Simulation summary

In<sub>3</sub>Pt<sub>2</sub>IrMg<sub>3</sub> (space group P-62m) / r2SCAN meta-GGA / real part of the dielectric function at 633 nm: -13 / ε<sub>2</sub> at 633 nm: 15
GeAs2Te4 (space group Pnma) / HSE06 hybrid DFT / computed minimum direct energy gap: 1.03 eV / computed energy gap including spin-orbit interaction: 0.78 eV / computed SOC-corrected minimum direct gap: 0.90 eV
InAg<sub>5</sub> (space group P-62m) / r2SCAN meta-GGA / bulk modulus K: 97 GPa
RbBi3O4Br2 (space group Amm2) / r2SCAN meta-GGA / effective mass of holes in the b direction: 1.1 mₑ / hole eff. mass (c direction): 3.0 mₑ / effective mass of holes in the a direction: 11 mₑ
Au<sub>9</sub>BaSb<sub>2</sub> (space group R-3m) / r2SCAN meta-GGA / barium 5d density of states at the Fermi energy per eV per barium atom: 0.51 / gold 5d density of states at the Fermi energy per eV per gold atom: 0.077 / antimony 5s density of states at the Fermi energy per eV per antimony atom: 0.017 / antimony 5p density of states at the Fermi energy per eV per antimony atom: 0.59
Fe<sub>7</sub>Zn<sub>2</sub>O<sub>12</sub> (space group I4<sub>1</sub>/amd) / r²SCAN+U / total magnetic moment per atom: 1.24 Bohr magnetons per atom
NiNa<sub>2</sub>H<sub>4</sub> (space group I4/mmm) / r²SCAN with spin–orbit coupling / spin-orbit-induced spin splitting in the valence band: 0.00 meV / valence-band spin-splitting coefficient α: 0.00 eV Å / energy separation of the spin-split conduction bands: 0.00 meV / linear spin-splitting coefficient of the conduction band: 0.00 eV Å
AgAsS<sub>2</sub> (space group Cc) / HSE06 hybrid DFT / computed energy gap: 2.02 eV [experiment: AgAsS2 (phase not stated): band gap 2.08 eV (295 K, indirect, polarization perpendicular to crystal axis, indirect absorption edge)]
GaHf<sub>3</sub>CN (space group P-3m1) / r2SCAN meta-GGA / interband part of Im ε(ω) at a photon energy of 0.5 eV: 53 / interband part of Im ε(ω) at a photon energy of 0.75 eV: 40 / interband part of Im ε(ω) at a photon energy of 1 eV: 33 / interband part of Im ε(ω) at a photon energy of 1.25 eV: 28 / interband part of Im ε(ω) at a photon energy of 1.5 eV: 21 / interband part of Im ε(ω) at a photon energy of 2 eV: 22
Sn<sub>2</sub>In<sub>2</sub>KBr<sub>7</sub> (space group Imm2) / r²SCAN+rVV10 / absolute value of the nuclear quadrupole coupling constant of indium: 105 MHz / frequency of the uppermost In NQR line: 17.5 MHz / principal EFG component V<sub>zz</sub> at the Sn site: -8.37 ×10²¹ V/m² / Sn quadrupolar asymmetry parameter η<sub>Q</sub>: 0.72
Rb₂LiBO₃ (space group C2, #5) / r2SCAN meta-GGA / per-atom electron population of the occupied Rb(4p) states: 5.9 / VBM-referenced center of mass of the occupied Rb 4p partial DOS: -10.12 eV / per-atom electron population of the occupied B(2p) states: 1.1 / VBM-referenced center of mass of the occupied B 2p partial DOS: -3.70 eV / per-atom electron population of the occupied O(2p) states: 5.2 / VBM-referenced center of mass of the occupied O 2p partial DOS: -2.13 eV
Ag<sub>9</sub>Pd<sub>3</sub>Ba (space group C2/m) / r2SCAN meta-GGA / reflectance at a wavelength of 450 nm: 49 % / reflectance at a wavelength of 550 nm: 55 % / reflectance at a wavelength of 633 nm: 61 % / reflectance at a wavelength of 650 nm: 62 %
CuPdZrSi<sub>2</sub> (space group I-4m2) / r2SCAN meta-GGA / volume per atom: 15.0 A^3/atom
La4SiTe3 (space group P2/c) / r²SCAN+rVV10 / per-atom electron population of the occupied La(5d) states: 2.1 / per-atom electron population of the occupied La(4f) states: 0.2 / normalized first moment of the occupied La 4f projected density of states about E<sub>F</sub>: -2.11 eV / per-atom electron population of the occupied Si(3p) states: 3.0 / normalized first moment of the occupied Si 3p projected density of states about E<sub>F</sub>: -1.53 eV / per-atom electron population of the occupied Te(5s) states: 1.6
DyTbRb<sub>2</sub>S<sub>4</sub> (space group P2/m) / r²SCAN+rVV10 shifted to the HSE06 gap / index of refraction at 589 nm for light polarized perpendicular to the ab-plane: 2.18 / refractive index n<sub>a</sub> at 589 nm: 2.29 / RI at 589 nm (along b): 2.29
Np<sub>2</sub>YNa<sub>3</sub>S<sub>6</sub> (space group C2/m) / r2SCAN meta-GGA / principal EFG component V<sub>zz</sub> at the Y site: 1.47 ×10²¹ V/m² / Y quadrupolar asymmetry parameter η<sub>Q</sub>: 0.11
HoNd<sub>2</sub>Na<sub>3</sub>Se<sub>6</sub> (space group C2/m) / r²SCAN+rVV10 shifted to the HSE06 gap (remark: 4f levels left out) / computed energy difference ΔE (absorption onset minus band gap): 0.81 eV / energy at which direct absorption first reaches 10 per micrometre: 3.44 eV / α<sub>direct</sub> at λ = 589 nm: 0.00 per μm / ideal solar cell efficiency η (thickness L = 0.5 μm, direct absorption): 1.6 %
Li4AuI5 (space group R3m) / r²SCAN+rVV10 shifted to the HSE06 gap / static refractive index n(0): 1.97 / electronic dielectric constant: 3.86 / real refractive index (589 nm): 2.16 / Δn(λ → ∞): 0.057 / birefringence at a wavelength of 589 nm: 0.243 / energy at which direct absorption first reaches 1 per micrometre: 2.18 eV
NbSrCsO<sub>4</sub> (space group P2<sub>1</sub>/m) / r2SCAN meta-GGA / electron effective mass: 0.60 mₑ
Zn<sub>4</sub>Mg<sub>3</sub>Ca<sub>2</sub> (space group C2/m) / r2SCAN meta-GGA / avg. Bader charge (Ca): 1.29 e / avg. Bader charge (Mg): 1.23 e / avg. Bader charge (Zn): -1.57 e
UHTeI (space group R3m) / r²SCAN+rVV10 / normalized first moment of the occupied Te 5s projected density of states about E<sub>F</sub>: -10.29 eV / per-atom electron population of the occupied Te(5p) states: 4.1 / normalized first moment of the occupied Te 5p projected density of states about E<sub>F</sub>: -1.75 eV / per-atom electron population of the occupied I(5p) states: 5.0 / normalized first moment of the occupied I 5p projected density of states about E<sub>F</sub>: -3.41 eV
FeNi2Cu (space group I4/mmm) / r2SCAN meta-GGA (remark: metallic, and in good metals electrons carry most of the heat) / Pugh's ratio B/G: 2.36 / longitudinal elastic wave velocity (v<sub>l</sub>): 5.88 km/s / shear sound velocity: 3.06 km/s / average speed of sound: 3.42 km/s / T<sub>Debye</sub>: 457 K / κ<sub>L</sub>,min: 1.3 W/(m K)
NbTeI<sub>3</sub> (space group P2/c) / r²SCAN+rVV10 / hole effective mass at 22° from the a axis: 0.77 mₑ / hole effective mass along [101]: 1.5 mₑ / effective mass of holes in the b direction: 4.7 mₑ
BiPbO<sub>2</sub>Cl (space group Cmcm) / r²SCAN shifted to the HSE06 gap / refractive index n<sub>a</sub> at 589 nm: 2.37 / RI at 589 nm (along b): 2.30 / n (E ∥ c, λ = 589 nm): 2.38